Calculated properties

r2SCAN+rVV10 predicts that the etch step (*Si)2(*SiH)Si(OH) + HBr(g) → (*Si)2(*SiH)SiBr + H2O(g) (HBr replacing OH) on (2×1)-reconstructed Si(100) with OH/H-capped dimers (one of each per dimer), every OH on the same side of the row (surface area of 1.18 nm² per cell) has a zero-point energy contribution to the adsorption energy prior to reaction of 0.05 eV and a zero-point contribution to the reaction energy with reactants and products both at infinite separation of 0.06 eV.